Formula & System & Method & Remark & Binding energy (positive if bound) relative to 2 separate atoms of interstitial H 3.8 Å into the amorphous HfO2, Fermi level at mid-gap of amorphous HfO2 [eV] \\
\hline
V_O with 2 added H near the a-HfO2/a-SiO2 interface & 2.7 Å deep in a-HfO2, measured from interface 1 & HSE06 & one site in one model; includes a wider rearrangement of the stack; a lower structure may be missing; not checked against measurements & -1.30 \\